GGA-PBE predicts that tetragonal Pd$_{9}$PtFe$_{2}$ (P4/mmm) (on the lattice of Fe2PtNi9) has a mean distance to the nearest neighbour of 2.500 Å and a mean distance from the Pd site to its 12 nearest neighbours of 2.534 Å.
r²SCAN gives rhombohedral SrCa$_{2}$P$_{2}$O$_{8}$ (R$\bar{3}$m) (+3.6% uniaxial strain along [0001], other dimensions held) a mean distance to the nearest neighbour of 1.757 Å, a shortest distance from O to its first shell of neighbours of 1.540 Å and a longest distance from O to its first shell of neighbours of 1.545 Å.
GGA-PBEsol predicts that tetragonal Zr$_{2}$HfSiO$_{8}$ (I$\bar{4}$) (on the lattice of HfZr2TiO8) has a mean distance to the nearest neighbour of 1.896 Å and a mean distance from the Si site to its 4 nearest neighbours of 1.681 Å.
r²SCAN gives Si4GeSn3 (Cmm2) (+1.6% biaxial strain in the (001) plane, other dimensions held) a mean distance to the nearest neighbour of 2.517 Å, a shortest distance from Ge to its first shell of neighbours of 2.485 Å and a longest distance from Ge to its first shell of neighbours of 2.658 Å.
GGA-PBEsol gives monoclinic TiZr$_{2}$HfSi$_{4}$ (Pm) (+2.4% biaxial strain in the (100) plane, other dimensions held) a mean distance to the nearest neighbour of 2.592 Å, a shortest distance from Zr to its first shell of neighbours of 2.707 Å and a longest distance from Zr to its first shell of neighbours of 2.956 Å.
GGA-PBE predicts that Li8Se3O (Pm-3m) (on the lattice of Li8S3O) has a mean distance to the nearest neighbour of 2.219 Å and a mean distance from the Se site to its 8 nearest neighbours of 2.442 Å.
GGA-PBE predicts that LiMg2Ge (Fm-3m) (on the lattice of LiAg2Ge) has a mean distance to the nearest neighbour of 2.785 Å and a mean distance from the Mg site to its 8 nearest neighbours of 2.785 Å.
GGA-PBE gives tetragonal MoO$_{2}$ (P4$_{2}$/mnm) (on the lattice of VO2) a mean distance to the nearest neighbour of 1.878 Å and a mean distance from the Mo site to its 6 nearest neighbours of 1.941 Å.
GGA-PBE predicts that Ti3HfCN3 (Amm2) (+2.25% biaxial strain in the (100) plane, other dimensions held) has a mean distance to the nearest neighbour of 2.179 Å, a shortest distance from N to its first shell of neighbours of 2.185 Å and a longest distance from N to its first shell of neighbours of 2.295 Å.
GGA-PBE predicts that cubic BiPb$_{2}$ScO$_{6}$ (Fm$\bar{3}$m) (on the lattice of ScPb2SbO6) has a mean distance to the nearest neighbour of 2.210 Å and a mean distance from the Bi site to its 6 nearest neighbours of 2.058 Å.
r²SCAN predicts that orthorhombic TiGeSi$_{2}$O$_{8}$ (Imm2) (on the lattice of SnGeSi2O8) has a mean distance to the nearest neighbour of 1.813 Å and a mean distance from the Ti site to its 6 nearest neighbours of 1.959 Å.
GGA-PBE gives 2H-CuGaO2 (P63/mmc) (+2% biaxial strain in the (0001) plane, other dimensions held) a mean distance to the nearest neighbour of 1.923 Å, a shortest distance from Ga to its first shell of neighbours of 2.046 Å and a longest distance from Ga to its first shell of neighbours of 2.046 Å.
GGA-PBEsol predicts that orthorhombic Sn$_{2}$Ag$_{3}$Ni$_{3}$ (Pmm2) (on the lattice of Ni3Pd3Sn2) has a mean distance to the nearest neighbour of 2.608 Å and a mean distance from the Ag site to its 12 nearest neighbours of 2.732 Å.
GGA-PBE gives orthorhombic Fe$_{2}$Mn (Fmmm) (+1.5% shear strain between [001] and [100]) a mean distance to the nearest neighbour of 2.426 Å, a shortest distance from Fe to its first shell of neighbours of 2.426 Å and a longest distance from Fe to its first shell of neighbours of 2.480 Å.
GGA-PBE predicts that LaScAl2O6 (P-3m1) (+1% biaxial strain in the (10-10) plane, other dimensions held) has a mean distance to the nearest neighbour of 1.957 Å, a shortest distance from La to its first shell of neighbours of 2.373 Å and a longest distance from La to its first shell of neighbours of 2.375 Å.
GGA-PBE gives triclinic Cu$_{3}$NiIr$_{2}$Co$_{2}$ (P1) (+1.6% biaxial strain in the (001) plane, other dimensions held) a mean distance to the nearest neighbour of 2.526 Å, a shortest distance from Co to its first shell of neighbours of 2.456 Å and a longest distance from Co to its first shell of neighbours of 2.767 Å.
GGA-PBEsol gives cubic TiBaO$_{3}$ (Pm$\bar{3}$m) (on the lattice of BaTaO3) a mean distance to the nearest neighbour of 2.205 Å and a mean distance from the Ti site to its 6 nearest neighbours of 2.036 Å.
GGA-PBEsol predicts that hexagonal AlHf$_{4}$N$_{3}$ (P6$_{3}$/mmc) (on the lattice of Ti4AlN3) has a mean distance to the nearest neighbour of 2.184 Å and a mean distance from the Hf site to its first shell of neighbours of 2.122 Å.
GGA-PBEsol gives tetragonal ordered Hf$_{0.5}$Zr$_{0.5}$O$_{2}$ (P$\bar{4}$m2) (+1.6% uniaxial strain along [110], other dimensions held) a mean distance to the nearest neighbour of 2.073 Å, a shortest distance from Zr to its first shell of neighbours of 2.079 Å and a longest distance from Zr to its first shell of neighbours of 2.079 Å.
GGA-PBEsol predicts that CdSnO3 (C2/m) (on the lattice of ZnSnO3) has a mean distance to the nearest neighbour of 2.032 Å and a mean distance from the Cd site to its 4 nearest neighbours of 2.144 Å.
GGA-PBE predicts that In2SbAs (P-4m2) has a mean distance to the nearest neighbour of 2.749 Å, a lattice constant a of 4.537 Å, a lattice constant c of 6.413 Å and a mean distance from the In site to its 4 nearest neighbours of 2.779 Å.
GGA-PBEsol predicts that a sheet of CdZnF4 (+3.6% uniaxial strain along a shortest lattice vector, other dimensions held) has a mean distance to the nearest neighbour of 2.086 Å, a height between the outermost atoms of 1.914 Å, a shortest distance from Cd to its first shell of neighbours of 2.238 Å and a longest distance from Cd to its first shell of neighbours of 2.248 Å.
rev-vdW-DF2 predicts that trigonal Ge$_{2}$SbGaTe$_{5}$ (P3m1) (+1.5% biaxial strain in the (0001) plane, other dimensions held) has a mean distance to the nearest neighbour of 2.949 Å, a shortest distance from Ga to its first shell of neighbours of 2.803 Å and a longest distance from Ga to its first shell of neighbours of 3.133 Å.
GGA-PBEsol predicts that monoclinic PdNiPt$_{2}$Ge$_{2}$Si$_{2}$ (Pm) (+6.75% shear strain between [100] and [001]) has a mean distance to the nearest neighbour of 2.392 Å, a shortest distance from Ge to its first shell of neighbours of 2.365 Å and a longest distance from Ge to its first shell of neighbours of 2.655 Å.